{"compound": "cubic diamond (C)", "system": "substitutional aluminum next to substitutional boron, charge -1, spin 1/2, about C3v symmetry, nucleus: C with 4 C at 1.53 to 1.55 Å, 2.57 Å from the atom with the most spin, mean of 6 alike", "method": "r2SCAN on HSE06 geometries", "remark": "in a test radical the isotropic part was over 25% off the all-electron value", "¹³C isotropic hyperfine parameter a_iso [MHz]": 4.37, "b(¹³C) (where A∥ = a + 2b) [MHz]": 1.04}
{"compound": "4H-SiC", "space_group": "P63mc", "system": "Au on Si's site, 4H polytype, charge -1, spin 1, on the hexagonal site of Si, about Cs symmetry, nucleus: C with 3 Si at 1.82 to 1.85 Å and 1 Au at 2.13 Å, 2.13 Å from the atom with the most spin", "method": "DD-PBE0 on HSE06 geometries", "remark": "the ground state is unsure", "¹³C isotropic hyperfine parameter a_iso [MHz]": 14.8, "b(¹³C) (where A∥ = a + 2b) [MHz]": 13.0, "atomic spin population (Voronoi partitioning) [electrons]": 0.301}